Computed values

RPBE gives the fcc Cu Σ3(112)[1-10] symmetric tilt GB with F solute (GB solute coverage = 1.6 atoms nm⁻²) (remark: the same calculation in r2SCAN missed its lab check) a most negative segregation energy among the sites, from the most stable site in bulk Cu (negative = attractive) of -0.39 eV.